Simulation summary

We ran LDA on BrClCu2 [#166] and found that its C33 is 98.07 GPa, its C44 is 15.31 GPa, its Poisson's ratio (Voigt–Reuss–Hill average) is 0.412, its longitudinal sound velocity vl (polycrystalline) is 4.060 km/s, its shear sound speed (polycrystalline) is 1.571 km/s and its Debye temperature (elastic) is 209.6 K.
We ran PBE on AlO6ScY2 [#123] (remark: doubtful: it includes the strain energy of another functional's geometry) and found that its formation energy is -3.10 eV atom⁻¹.
We ran r2SCAN+rVV10 on AlC2Mo3 MAX phase and found that its electronic DOS in a window of about ±0.4 eV centered on the Fermi energy is 0.709 states/eV per atom.
When GaInTe2 [#187] is calculated with PBE+D3(BJ), the C33 is 32.94 GPa, the C44 is 10.89 GPa and the Poisson's ratio (Voigt–Reuss–Hill average) is 0.248.